{"formula": "cubic silver zinc manganese selenide AgZnMn4Se8", "sg": "F-43m, #216", "xc": "r2SCAN", "mean onsite force constant of the silver atoms [N/m]": 75, "mean onsite force constant of the zinc atoms [N/m]": 75, "mean onsite force constant of the manganese atoms [N/m]": 115, "mean onsite force constant of the selenium atoms [N/m]": 96}
{"formula": "trigonal yttrium bismuth sulfide Y2Bi4S9", "sg": "P-3c1, #165", "xc": "r²SCAN+rVV10", "mean onsite force constant of the yttrium atoms [N/m]": 121, "mean onsite force constant of the bismuth atoms [N/m]": 96, "mean onsite force constant of the sulfur atoms [N/m]": 86}
{"formula": "rhombohedral calcium nickel platinum oxide CaNiPt3O8", "sg": "R-3m, #166", "xc": "r²SCAN+U", "mean onsite force constant of the calcium atoms [N/m]": 102, "mean onsite force constant of the nickel atoms [N/m]": 177, "mean onsite force constant of the platinum atoms [N/m]": 707, "mean onsite force constant of the oxygen atoms [N/m]": 246}
{"formula": "tetragonal Zr-Ga compound ZrGa", "sg": "I41/amd, #141", "xc": "r2SCAN", "mean onsite force constant of the zirconium atoms [N/m]": 143, "mean onsite force constant of the gallium atoms [N/m]": 143}